DFT results

1. TlHfS2F (P21/m): HSE12 (remark: doubtful) CBM effective mass 0.77 m_0
2. demicheleite-(I) (BiSI), V_Bi^×, 24-atom cell, from the pure elements: DFT (LDA) energy of formation 2.86 eV
3. Ti2Ag3 (100) (P4/nmm), 6.7 Å film: DFT-HSE06 mean density of states in a window of roughly ±0.2 eV centred on E_F 0.430 states/eV per atom, spin polarization P close to the Fermi level 9.65 %, maximum local spin moment 1.631 μB
4. Nb5SnGe2 (Fmmm), V substituting for Nb (site 2 of 3), 1 in 20: DFT-PBEsol mean density of states in a window of roughly ±0.4 eV centred on E_F 0.482 states/eV per atom
5. Fe4Al3Si (P4/mmm), (110) surface, 6.0 Å film: PET-OMat-S (machine-learned potential) specific surface energy 1.97 J m⁻²
6. In6GaAs2Sb5 (Cm), V_Sb^× (site 5 of 5), 42-atom cell: AM05 computed gap between the highest occupied and lowest unoccupied levels 0.000 eV
7. Tl2Pb2Se3 (P-1), Bi substituting for Pb, 1 in 8: DFT-HSE06 (remark: doubtful: it includes the strain energy of another functional's geometry) substitution energy E_sub 1.12 eV
8. Zr4Ta2SiC4 (C2/m): DFT-r2SCAN transverse acoustic velocity v_T in polycrystalline form 3.830 km/s, Debye temperature from elastic constants 516.3 K
9. RhPdAgIn (F-43m), (110) surface, 9.0 Å film: DFT-r2SCAN average nearest-neighbour interatomic distance 2.732 Å, slab thickness between the outermost nuclei 7.108 Å, shortest interatomic contact 2.692 Å
10. HgZn2Te3 (Cc), (010) surface, 19.8 Å film: HSEsol computed E_g^dir 1.587 eV
11. InHBr (110) (C2/m), 12.7 Å film: DFT-HSE06 (remark: doubtful: the cells may differ in a second way, such as a distortion that only some of them made, so their differences needn't come from the stated change) computed E_g 3.00 eV
12. NiV2Se4 (010) (C2/m), 6.7 Å film: DFT-PBEsol computed E_g 0.00 eV
13. Au3Ag (Cmmm), Li_Ag, 1 in 8: DFT-r2SCAN cell length a 5.795 Å, b-axis lattice constant 8.247 Å, cell parameter along the c axis 2.907 Å, average nearest-neighbor distance at the 12-coordinate dopant site 2.877 Å, relative variation of the volume per atom -0.593 %
14. HfRhPdSn (110) (F-43m), 6.9 Å film: DFT-PBEsol specific surface energy 1.44 J m⁻²
15. YAuCuIn (F-43m): DFT-r2SCAN mean density of states in a window of roughly ±0.2 eV centred on E_F 0.358 states/eV per atom, mean Fermi speed 7.516 10⁵ m/s
16. MnHgSe2 (P63/mmc), neutral Se vacancy, 32-atom cell: mBEEF mean density of states in a window of roughly ±0.4 eV centred on E_F 0.210 states/eV per atom, spin polarization P close to the Fermi level 60.10 %, cell spin magnetic moment 26 μB, maximum local spin moment 3.838 μB